Simulation summary

With BLYP, we obtain for La$_{2}$Mo$_{2}$Al$_{2}$C in C2/m, No. 12 (remark: doubtful: it includes the strain energy of another functional's geometry) a ΔE$_{f}$ of -0.32 eV per atom.

With GGA-PBEsol, we obtain for Mg$_{2}$AgAlTe$_{4}$ in I$\bar{4}$2m, No. 121 a ΔE$_{f}$ of -0.55 eV per atom.

With r2SCAN meta-GGA, we obtain for Cd$_{2}$CuC$_{10}$N$_{4}$O$_{8}$H$_{14}$Cl$_{4}$ in P$\bar{1}$, No. 2 a ΔE$_{f}$ of -0.66 eV per atom.

Calculations on C$_{24}$H$_{16}$N$_{2}$ in P2$_{1}$/c, No. 14 with HSE06+D3(BJ) (remark: doubtful: it includes the strain energy of another functional's geometry) yield a ΔE$_{f}$ of 0.01 eV per atom.

With GGA-PBEsol, we obtain for V$_{3}$IrRh in Cmmm, No. 65 a ΔE$_{f}$ of -0.26 eV per atom.

Calculations on In6AlAs6Sb in R3m with SevenNet-l3i5 (machine-learned potential) yield a ΔE$_{f}$ of -0.22 eV per atom.

With GGA-PBEsol, we obtain for LaAgPb$_{2}$Al in I$\bar{4}$m2, No. 119 a ΔE$_{f}$ of -0.18 eV per atom.

With PET-OMat-S (machine-learned potential), we obtain for Pb$_{2}$CdNSb in P4/mmm, No. 123 a ΔE$_{f}$ of 0.32 eV per atom.

Calculations on Zn$_{6}$S$_{2}$Se$_{3}$Te in Pm, No. 6 with DFT-LDA (remark: doubtful: it includes the strain energy of another functional's geometry) yield a ΔE$_{f}$ of -0.69 eV per atom.

With RPA@r2SCAN, we obtain for AlIrLi$_{2}$ in I4/mmm, No. 139 a ΔE$_{f}$ of -0.30 eV per atom.

With WC, we obtain for LuScTl$_{2}$Se$_{4}$ in P2/m, No. 10 (remark: doubtful: it includes the strain energy of another functional's geometry) a ΔE$_{f}$ of -1.27 eV per atom.

Calculations on MgAg6Al in P4/mmm with HSE06 hybrid DFT (remark: doubtful: it includes the strain energy of another functional's geometry) yield a ΔE$_{f}$ of -0.08 eV per atom.

Calculations on Mo$_{2}$P$_{3}$ in C2/m, No. 12 with r2SCAN meta-GGA yield a ΔE$_{f}$ of -0.54 eV per atom.

Calculations on Ni$_{2}$AgS$_{4}$ in P2/m, No. 10 with MACE-MPA-0 (machine-learned potential) yield a ΔE$_{f}$ of -0.22 eV per atom.

With MACE-MPA-0 (machine-learned potential), we obtain for NaBaHfNbO$_{6}$ in F$\bar{4}$3m, No. 216 a ΔE$_{f}$ of -3.04 eV per atom.

Calculations on zinc-blende HgO with HSE06 hybrid DFT (remark: doubtful: it includes the strain energy of another functional's geometry) yield a ΔE$_{f}$ of -0.13 eV per atom. In experiments on HgO (montroydite, Pnma), the formation enthalpy is -21.71 kcal/mol (red form).

Calculations on ordered GaTeCl$_{0.5}$Br$_{0.5}$ in P1, No. 1 (P1 order) with rVV10 yield a ΔE$_{f}$ of -0.68 eV per atom.

With r2SCAN+rVV10, we obtain for Fe$_{6}$NO in R$\bar{3}$, No. 148 (remark: doubtful: it includes the strain energy of another functional's geometry) a ΔE$_{f}$ of -0.20 eV per atom.

With mBEEF, we obtain for C$_{16}$H$_{11}$BrO in P1, No. 1 (remark: doubtful: it includes the strain energy of another functional's geometry) a ΔE$_{f}$ of -0.11 eV per atom.

With vdW-DF2, we obtain for PdNiGe in P4/nmm, No. 129 a ΔE$_{f}$ of -0.27 eV per atom.

With r2SCAN+rVV10+SOC, we obtain for La$_{2}$Au$_{6}$Si in P$\bar{3}$m1, No. 164 a ΔE$_{f}$ of -0.64 eV per atom.

With r2SCAN meta-GGA, we obtain for Zr$_{2}$PdCu$_{3}$Al$_{2}$ in P3m1, No. 156 a ΔE$_{f}$ of -0.51 eV per atom.

With MACE-MPA-0 (machine-learned potential), we obtain for TaPd$_{6}$Sb in P4/mmm, No. 123 a ΔE$_{f}$ of -0.42 eV per atom.

With rSCAN, we obtain for Ga$_{6}$AlAs$_{6}$Sb in R3m, No. 160 (remark: doubtful: it includes the strain energy of another functional's geometry) a ΔE$_{f}$ of -0.43 eV per atom.

With PET-MAD-S 1.6 (machine-learned potential), we obtain for Nb$_{2}$MoAu$_{2}$ in I4/mmm, No. 139 a ΔE$_{f}$ of -0.17 eV per atom.

With optB88-vdW, we obtain for LiCdBr$_{3}$ in C2/m, No. 12 a ΔE$_{f}$ of -1.39 eV per atom.

With r2SCAN meta-GGA, we obtain for PbRh$_{2}$S$_{6}$ in P$\bar{3}$1m, No. 162 a ΔE$_{f}$ of -0.29 eV per atom.

With GGA-PBEsol, we obtain for MgCrCo2B4 in Pmmm a ΔE$_{f}$ of -0.37 eV per atom.

With GGA-PBEsol, we obtain for BaAgCuAs$_{2}$ in P4/nmm, No. 129 a ΔE$_{f}$ of -0.56 eV per atom.

With HSE06 hybrid DFT, we obtain for anti-CdI2-type Ti$_{2}$O a ΔE$_{f}$ of -1.92 eV per atom.

Calculations on SnSc$_{2}$Se$_{2}$Te$_{2}$ in Imm2, No. 44 with r2SCAN meta-GGA yield a ΔE$_{f}$ of -1.16 eV per atom.

Calculations on LiSr2AgP2 in Amm2 with PET-OMat-S (machine-learned potential) yield a ΔE$_{f}$ of -0.88 eV per atom.